[HSE06@PBE] In2Ga6Se5S3 (P3m1), +0.8% uniaxial strain along [11-20]: computed bandgap = 1.41 eV
[GGA-PBE] LiCdPO₄ (I4̄), -0.8% biaxial strain in the (110) plane: strain energy per atom = 0.585 meV atom⁻¹, mean in-plane stress σ_∥ (positive = tensile) = -0.656 GPa
[PBE+D3(BJ)] PdPbBi (I4mm), +1.5% biaxial strain in the (001) plane: unit cell dimension a = 3.413 Å, unit-cell edge length c = 12.54 Å, ρ_calc = 11.88 g/cm³, nearest-neighbor distance averaged over all atoms = 2.958 Å, shortest center-to-vertex distance in the Bi coordination polyhedron = 2.926 Å, longest center-to-vertex distance in the Bi coordination polyhedron = 2.926 Å
[PBE+U] GdPt₃Ge (P4/nmm): computed E_g sampled on the k-grid (possibly larger than the full-zone gap, set to 0 when less than 0.1 eV) = 0.00 eV